(100) Rb2NaHgF6 surface [No. 87], 6.1 Å slab by r²SCAN => specific surface energy 0.4 J m⁻²
ZrRhPdAl [I-4m2], (100) surface, 8.3 Å film by r²SCAN+rVV10 (remark: doubtful: it includes the strain energy of another functional's geometry) => specific surface energy 2.1 J m⁻²
CsLi2BiBr6 [No. 148], Pd_Li, 1 out of 6 by HSE06 (remark: doubtful: it includes the strain energy of another functional's geometry) => substitutional energy 3.1 eV
YSi3 [No. 139], Ti_Y (site 2 of 2), dopant: Ti, 25% by LDA => mean density of states in a window of roughly ±0.4 eV centred on E_F 0.453 states/eV per atom
BaZnGa [Pnma], (010) surface, 7.3 Å film by r²SCAN => electron work function 2.8 eV
Sb5Se5S2 [No. 12] by LDA => mean density of states in a window of roughly ±0.4 eV centred on E_F 0.302 states/eV per atom
NiZnAs [No. 129] by HSEsol => mean density of states in a window of roughly ±0.4 eV centred on E_F 0.289 states/eV per atom
CaMgSc4O8 [No. 160], Cd_Sc (4-fold site), 1 out of 16 by optB88-vdW (remark: doubtful: it includes the strain energy of another functional's geometry) => substitutional energy 7.6 eV
(10-10) SrAu2In surface [No. 194], 12.4 Å slab by HSE06 => computed band gap E_g 0.0 eV
Fe6GaGe [No. 187], neutral N_i, 24-atom supercell by r²SCAN => greatest distance moved by any host atom 0.137 Å
Ta2Pt9Al [No. 123], Ti_Ta, 1 out of 4 by OFR2 => mean density of states in a window of roughly ±0.4 eV centred on E_F 0.573 states/eV per atom
HfS2Cl2 [No. 12] by B1WC => median optical excitation energy 8.013 eV
Ba2ZnO3 [No. 15], Ge_O (site 1 of 4), 1 out of 12 by HSE06 => computed maximum gap around the Fermi energy 1.793 eV, computed HOMO-LUMO gap 1.793 eV
Au3GaAl2 [No. 11], neutral Al_i, 24-atom simulation cell, with respect to the elemental phases by HSE06 (remark: doubtful: it includes the strain energy of another functional's geometry) => formation enthalpy 1.4 eV
Ba2PI [No. 166] by HSE12+SOC => computed minimum vertical band gap 2.199 eV
(010) IrRh2In3 surface [No. 65], 6.6 Å slab by r²SCAN+SOC => mean density of states in a window of roughly ±0.2 eV centred on E_F 0.663 states/eV per atom
(001) SrMgGe surface [No. 62], 8.5 Å slab by HSE06 => computed band gap E_g 0.3 eV
Ta3Zn2N [No. 213], Nb_Ta, 1 out of 12 by PBEsol => computed HOMO-LUMO gap 0.000 eV
SrAu2Ga [P63/mmc], Pt substituting for Au, 1 in 16 by r²SCAN => mean density of states in a window of roughly ±0.4 eV centred on E_F 0.428 states/eV per atom
Mn2SbVO6 [P21/c] by MACE-MPA-0 (machine-learned potential) (remark: not the ground state) => G_VRH 70.59 GPa, modulus of elasticity (Hill average) 186.1 GPa, Poisson's ratio ν_H in the Hill approximation 0.318, longitudinal sound velocity v_l (polycrystalline) 6.947 km s⁻¹, polycrystalline transverse sound velocity 3.589 km s⁻¹, θ_D from the mean sound velocity 530.4 K
HfPd9Sn2 [No. 123] by r²SCAN => lattice parameter a 3.994 Å, length of lattice vector c 11.99 Å
Al7As5Sb2 [R3m], In substituting for Al (site 7 of 7), 1 in 21 by r²SCAN => lattice parameter a 4.128 Å, length of lattice vector c 70.93 Å, average nearest-neighbor distance at the 4-coordinate dopant site 2.684 Å, relative change in mean atomic volume 0.966 %
SnGe11 [Pmm2], neutral Ge interstitial, 24-atom cell, Ge-rich by r²SCAN => formation enthalpy 3.9 eV
V2Pt3 [I4/mmm], neutral C interstitial, 25-atom cell by r²SCAN => greatest distance moved by any host atom 0.231 Å
(100) Al4PAs2Sb surface [No. 121], 5.7 Å slab by HSE06 => computed band gap E_g 1.0 eV
Rb2TeSe2 [Cmc21], (110) surface, 12.7 Å film by MS0 (remark: doubtful: it includes the strain energy of another functional's geometry) => specific surface energy 0.2 J m⁻²
(100) Mn2Zr2CGe2 surface [No. 139], 3.8 Å slab by PBEsol => specific surface energy 2.1 J m⁻²
NbS2F2 [P-1] by PET-MAD-S 1.6+D3(BJ) (machine-learned potential) => G_VRH 25.61 GPa, modulus of elasticity (Hill average) 64.53 GPa, Poisson's ratio ν_H in the Hill approximation 0.260
BaZnSe2 [No. 62] by PET-MAD-S 1.6 (machine-learned potential) => V/N 29 Å³ per atom
cubic perovskite BaMoO3 [Pm-3m], K substituting for Ba, 25% K by MVS => mean density of states in a window of roughly ±0.4 eV centred on E_F 0.365 states/eV per atom
(100) CaPdGa2Ge surface [No. 107], 8.2 Å slab by LDA => mean density of states in a window of roughly ±0.2 eV centred on E_F 0.322 states/eV per atom
BaPd2Ga [No. 59] by SevenNet-l3i5 (machine-learned potential) => ΔH_f -0.7 eV/atom